Compound	Symmetry	Case	Method	Remark	Result
ordered Hf0.5Zr0.5O2	I-4m2, No. 119	-	DFT-PBEsol	-	lowest q = 0 optical phonon frequency ν_opt (minus sign if imaginary) 127.1 cm-1; average ε∞ 4.308; zero-frequency electronic refractive index (directional average) 2.076; linear birefringence (e-ray index minus o-ray index) -0.036
LaY2LuO6	Pm, No. 6	-	MACE-MPA-0+D3(BJ) (machine-learned potential)	-	formation energy from the elements -3.74 eV/atom
CoAl2	P-3m1	-	DFT (LDA)	-	bulk elastic modulus 130 GPa
ordered In0.25Ga0.75Se	Cm, No. 8	+1.6% biaxial strain in the (100) plane, other dimensions held	r2SCAN+D3(BJ)	-	average nearest-neighbor distance ⟨dNN⟩ 2.489 Å; d_min(Ga–first shell) 2.455 Å; longest center-to-vertex distance in the Ga coordination polyhedron 2.586 Å
TiMoS4	P-6m2, No. 187	+0.75% uniaxial strain along [1-100]	PBE+D3(BJ)	-	a-axis length 3.236 Å; c 11.84 Å; calculated density 4.229 g/cc; average nearest-neighbor distance ⟨dNN⟩ 2.410 Å; d_min(Ti–first shell) 2.408 Å; longest center-to-vertex distance in the Ti coordination polyhedron 2.409 Å
Ge2BiSbTe5	R3m, No. 160	-1% biaxial strain in the (0001) plane	DFT (LDA)	-	cell volume per atom 29.1 Å³/atom
silicon carbide	Pmm2, No. 25	+2.4% biaxial strain in the (010) plane	DFT-PBE	-	density of states within about 0.2 eV of the Fermi energy 0.150 states/eV per atom; half-trace of the in-plane stress tensor (compression negative) 8.257 GPa
AuSbSe2	C2/m, No. 12	-	DFT-PBE	doubtful	mean magnitude of the group velocity on the Fermi surface 8.654 10⁵ m/s